According to RPBE, Co grain-boundary diffusion in fcc Cu along the Σ5 (310)[001] symmetric tilt boundary (remark: the same calculation in r2SCAN missed its lab check) has a migration energy of the Co–vacancy pair on Cu sites along [001] of 0.55 eV, a migration energy of the Co–vacancy pair on Cu sites along [1-30] of 0.71 eV, a migration energy of the Co interstitial or interstitialcy along [001] of 0.41 eV and a migration energy of the Co interstitial or interstitialcy along [1-30] of 0.81 eV.